Crystal  System  Functional  Ge-Br distance at the transition state (a bond that the reaction forms) [Å]  H-H distance at the transition state (a bond that the reaction forms) [Å]  Scissile Br–H bond length in the transition structure [angstrom]  Scissile Ge–H bond length in the transition structure [angstrom]  Lower limit on the imaginary-mode frequency ν_i at the saddle point [cm⁻¹]
H-covered Ge(110) with one adatom bound to each topmost Ge  etch step (*Ge)(*GeH)2GeH + HBr(g) → (*Ge)(*GeH)2GeBr + H2(g) (HBr replacing H), 1.36 nm² cell  r2SCAN+rVV10  2.95  0.85  1.97  1.93  747